Crystal & System & Method & Remark & Result \\
\hline
Pca2₁ HfO2 with 6.25% La on cation sites, compensated by vacancies on 1.56% of O sites & film orientation (111), -2% biaxial strain, single quasi-random Hf30La2O63 supercell, lowest unconstrained path located for switching 32 formula units & r2SCAN+rVV10 & - & saddle-point volume per cation site 32.77 Å^3; calculated band gap (at the transition state) 4.17 eV \\
polar orthorhombic Hf0.5Zr0.5O2 (space group Pca2_1) with 6.25% of the cations replaced by Al and 6.25% by Ta & film orientation (001), 0% biaxial strain, single quasi-random Hf14Zr14Al2Ta2O64 supercell, lowest unconstrained path located for switching 32 formula units & r2SCAN+rVV10 & - & saddle-point volume per cation site 33.30 Å^3; calculated band gap (at the transition state) 4.43 eV \\
zinc- and titanium-codoped wurtzite AlN, with 8.33% and 8.33% of cation sites occupied, respectively & (0001) film, +2% biaxial strain, Al40Zn4Ti4N48 SQS cell, homogeneous polarization switching via the h-BN-like structure & r2SCAN+rVV10 & - & saddle-point volume per cation site 19.32 Å^3; transition-state c/a ratio 1.361; calculated band gap (at the transition state) 1.45 eV \\
polar orthorhombic ZrO2 (space group Pca2_1) with 12.5% of the cations replaced by La and 6.25% by Mo & zero external stress, single Zr26La4Mo2O64 SQS cell, lowest-lying free (unconstrained) switching path found, 32-f.u. cell & r2SCAN+rVV10 & - & saddle-point volume per cation site 35.76 Å^3; calculated band gap (at the transition state) 2.24 eV \\
polar HfO2 (Pca2_1, No. 29) with 12.5% Y occupancy of the cation positions, the dopants grouped on adjoining sites and 3.12% of the O positions left empty to compensate & Hf28Y4O62 cell at zero stress, coherent polarization reversal in which polar layers become spacers and vice versa & r2SCAN+rVV10 & - & saddle-point volume per cation site 33.92 Å^3; calculated band gap (at the transition state) 4.35 eV \\
HfO2 in the tetragonal P42/nmc structure with Lu replacing 6.25% of the cations, charge-balanced by vacancies on 1.56% of the O sites & lattice-matched to the polar phase's (111) plane under +2% biaxial strain, own minimum-energy orientation, cation disorder from a single Hf30Lu2O63 SQS & r2SCAN+rVV10 & the tetragonal cell is distorted, and is tetragonal only on average & average volume per cation 33.63 Å^3; average in-plane stress (positive = tensile, negative = compressive) 2.2 GPa \\
polar Pca2₁ phase of ZrO2 with 6.25 cat.% Y and H on 3.12% of anion sites & zero external stress, single Zr30Y2O62H2 SQS cell, lowest-lying free (unconstrained) switching path found, 32-f.u. cell & r2SCAN+rVV10 & - & saddle-point volume per cation site 34.19 Å^3; calculated band gap (at the transition state) 4.51 eV \\
Ba/Ta-codoped ZrO2 in the antipolar Pbca phase, 3.12 cation% Ba and 6.25 cation% Ta & no applied stress, one SQS realization with cell contents Zr29Ta2BaO64 & r2SCAN+rVV10 & - & average volume per cation 33.92 Å^3 \\
Hf0.5Zr0.5O2, tetragonal, S.G. P42/nmc, N on 3.12% of anion sites, compensating O vacancies on 1.56% of O sites & lattice-matched to the polar phase's (111) plane under +2% biaxial strain, own minimum-energy orientation, cation disorder from a single Hf16Zr16O61N2 SQS & r2SCAN+rVV10 & the tetragonal cell is distorted, and is tetragonal only on average & average volume per cation 33.88 Å^3; average in-plane stress (positive = tensile, negative = compressive) 3.2 GPa \\
Mg-Si co-doped h-BN-like AlN (8.33% Mg, 8.33% Si of cation sites), constrained to be planar & epitaxial constraint: wurtzite-phase (0001), biaxial strain +3%, single quasirandom configuration, Al40Mg4Si4N48 & r2SCAN+rVV10 & - & average volume per cation 18.88 Å^3; axial ratio c/a 1.327; average in-plane stress (positive = tensile, negative = compressive) -14.4 GPa \\
Pca2₁ HfO2 with 6.25% In on cation sites, compensated by vacancies on 1.56% of O sites & (111) thin film, in-plane biaxial strain 0%, one Hf30In2O63 quasirandom supercell, homogeneous ferroelectric switching along the Pbcm path in which O²⁻ penetrates the cation planes & r2SCAN+rVV10 & - & saddle-point volume per cation site 32.95 Å^3; calculated band gap (at the transition state) 3.92 eV \\